Calculated properties

With HSE06, we obtain for the (110) surface plane of Ru₃MoV₂ in P4/mmm, no. 123 (8.2 Å film) a calculated band gap of 0.00 eV.